Substitutional Ni on the Al site in Al7BN8 in No. 8 (ordered-alloy cell, site 4b, N coordination number 4, mean interatomic distance to these N atoms 1.90 Å) was studied in HSE (remark: a charge may not be stable; the carriers may be the host's own; this method missed its lab check), where its lowest stable charge equals -3 e. Within HSE, substitutional Gd on the Si site in α-Si3N4 in No. 159 (6c site, 4-fold coordinated by nitrogen, average site–N distance 1.74 Å) (remark: a charge may not be stable; the carriers may be the host's own; not checked against measurements) is found to have a lowest stable charge of -5 e. Br on O's site in α-MoO3 in Pnma (on the 4c site with 1 Mo neighbours at a mean 1.67 Å) was studied in DD-RSH-CAM (remark: a lower state may be missing; the carriers may be the host's own; a charge may not be stable; a further charge may be stable; this method missed its lab check), where its lowest stable charge equals 0.00 e. Within DD-RSH-CAM, Fe on Ti's site in rhombohedral BaTiO3 in R3m (remark: a further charge may be stable; this method missed its lab check) is found to have a lowest stable charge of -2 e. P on Se's site in MgZnSe2 in P-4m2 (an ordered alloy) was studied in r²SCAN+rVV10 with HSE06 band edges (remark: a further charge may be stable; this method missed its lab check), where its lowest stable charge equals -1 e. Interstitial Pt in zinc-blende BP in F-43m was studied in DD-RSH-CAM (remark: a lower state may be missing; a further charge may be stable; this method missed its lab check), where its lowest stable charge equals 0.00 e. Within r²SCAN with HSE06 band edges, Ar at an interstitial site in beta-YF3 (remark: the carriers may be the host's own; a lower state may be missing; a charge may not be stable; a further charge may be stable) is found to have a lowest stable charge of -4 e. Interstitial N in Ga3AlP4 in P-43m (an ordered alloy) was studied in r²SCAN with HSE06 band edges (remark: a lower state may be missing), where its lowest stable charge equals -1 e. Substitutional Re on the Zn site in ordered Mg0.5Zn0.5O in No. 26 (alloy with ordered site occupancies) was studied in DD-RSH-CAM (remark: a charge may not be stable), where its lowest stable charge equals -1 e. Within DD-RSH-CAM, substitutional Ru on the Al site in ordered Ga0.5Al0.5Sb in No. 115 (alloy with ordered site occupancies) (remark: a charge may not be stable) is found to have a lowest stable charge of -2 e. Pt on Y's site in YAl3N4 in Cm (an ordered alloy) was studied in r²SCAN with HSE06 band edges, where its lowest stable charge equals -2 e. Ru at an interstitial site in Si2CN4 in No. 41 was studied in r²SCAN with HSE06 band edges (remark: a lower state may be missing; the carriers may be the host's own; a charge may not be stable), where its lowest stable charge equals -4 e. Substitutional C on the La site in rhombohedral LaAlO3 in No. 167 was studied in r²SCAN with HSE06 band edges (remark: a charge may not be stable; this method missed its lab check), where its lowest stable charge equals -3 e. Substitutional Pd on the In site in ordered In0.25Al0.75P in No. 215 (alloy with ordered site occupancies) was studied in r²SCAN with HSE06 band edges, where its lowest stable charge equals -2 e. Within r²SCAN with HSE06 band edges, substitutional W on the Al site in ordered In0.5Al0.5P in No. 115 is found to have a lowest stable charge of -1 e. Substitutional Li on the Zr site in ordered PbZr0.5Ti0.5O3 in No. 160 was studied in DD-RSH-CAM (remark: a further charge may be stable), where its lowest stable charge equals -3 e. Substitutional Cu on the Ta site in ferroelectric LiTaO3 in No. 161 was studied in HSE (remark: a further charge may be stable; this method missed its lab check), where its lowest stable charge equals -4 e. W on Zn's site in zinc-blende ZnS in F-43m was studied in r²SCAN with HSE06 band edges (remark: a further charge may be stable), where its lowest stable charge equals 0.00 e. Within r²SCAN+rVV10 with HSE06 band edges, substitutional Pt on the Ge site in alpha-GeSe (remark: a charge may not be stable; a further charge may be stable) is found to have a lowest stable charge of -3 e. Within DD-RSH-CAM, Cr at an interstitial site in monoclinic As2Se3 in No. 14 (remark: a lower state may be missing; the guest may have taken a host atom's site; a further charge may be stable; this method missed its lab check) is found to have a lowest stable charge of -2 e. Within r²SCAN+rVV10 with HSE06 band edges, substitutional Co on the Mo site in 2H-MoTe2 (remark: a charge may not be stable; a further charge may be stable; this method missed its lab check) is found to have a lowest stable charge of -2 e. Substitutional Nb on the La site in cubic La2O3 in No. 206 (Wyckoff 24d, CN = 6 (O), d_avg = 2.45 Å) was studied in HSE (remark: a charge may not be stable), where its lowest stable charge equals -2 e. Within DD-RSH-CAM, interstitial Si in GaAl3P4 in P-43m (an ordered alloy) (remark: a lower state may be missing; a charge may not be stable; a further charge may be stable; this method missed its lab check) is found to have a lowest stable charge of -2 e. Within DD-RSH-CAM, substitutional Sn on the S site in galena (PbS) in No. 225 (remark: a further charge may be stable; a charge may not be stable; a lower state may be missing; this method missed its lab check) is found to have a lowest stable charge of -2 e.